Simulation summary

Within AM05, CdHgBe$_{2}$Te$_{4}$ (space group P3m1) is found to have a calculated smallest direct gap of 0.564 eV.

NaSnIrH$_{6}$ (space group P3m1) was studied in r2SCAN+rVV10, where its ΔE$_{f}$ equals -0.13 eV atom⁻¹.

Within DFT (r2SCAN), B2 rhodium aluminide (space group Pm$\bar{3}$m) is found to have a density of states within about 0.2 eV of the Fermi energy of 0.261 states/eV per atom and an avg. Fermi velocity v$_{F}$ of 5.894 10⁵ m/s.

Al$_{2}$SiSe (space group I$\bar{4}$2d) was studied in DFT (r2SCAN), where its density equals 2.861 g/cm^3, its average nearest-neighbour interatomic distance equals 2.445 Å, its unit cell dimension a equals 5.697 Å, its lattice constant c equals 11.52 Å and its mean Se-site bond distance (CN = 4) equals 2.544 Å.

Y2ScInO (space group P4/mmm) was studied in OFR2, where its density of states within about 0.2 eV of the Fermi energy equals 0.688 states/eV per atom.

Within Stillinger-Weber (force field), ZnHg$_{2}$SeTe$_{2}$ (space group P3m1) (remark: without LO-TO splitting) is found to have a top zone-centre optical mode of 268 cm^-1.

Within PBEsol+DMFT, Mn2Fe4Al5Sn (space group Imm2) is found to have a long-time d-shell moment in the paramagnet (maximum over sites) of 2.573 μB and a largest unscreened (instantaneous) d-shell local moment of 2.979 μB.

PtRh$_{3}$ (space group Cmmm) (on the lattice of PtPd3) was studied in hybrid DFT (HSE06), where its calculated band-gap energy equals 0.00 eV.

Within hybrid DFT (HSE06), YLuO$_{3}$ (space group Pnma) is found to have a calculated smallest direct gap of 6.110 eV.

Au$_{3}$Pd (space group P6$_{3}$/mmc) was studied in DFT (PBEsol), where its density of states within about 0.2 eV of the Fermi energy equals 0.316 states/eV per atom.

Within DFT (r2SCAN), SrPtO3 (space group Cmcm) is found to have a ΔE$_{f}$ of -1.72 eV atom⁻¹.

Within DFT (PBEsol), RbK2TaSe4 (space group I-42m, tetragonal) is found to have an electron band mass of 1.00 mₑ.